Formula & Symmetry & Case & Theory & Remark & Result \\
\hline
Pd3NiSiGe3 & Pm & - & PET-OMat-S (machine-learned potential) & - & volume 15.5 Å³ per atom \\
Fr2Na3I5 & C2/m & - & r2SCAN & - & shear modulus (Hill average) 5.72 GPa; Young's modulus (Hill average) 14.88 GPa; Poisson's ratio (Hill average) 0.301; longitudinal speed of sound in a polycrystal 2.175 km/s; transverse speed of sound in a polycrystal 1.161 km/s \\
palladosilicide (Pd2Si) & - & - & r2SCAN & - & density of states within about 0.4 eV of the Fermi level 0.211 states/eV per atom; Young's modulus (Hill average) 157.3 GPa; elastic constant C11 261.4 GPa; elastic constant C12 177.9 GPa; elastic constant C13 166.5 GPa; elastic constant C33 210.1 GPa \\
CaPtGe & P-62m & (10-10) surface, 18.2 Å film & rev-vdW-DF2 & doubtful: it includes the strain energy of another functional's geometry & surface energy 1.15 J/m² \\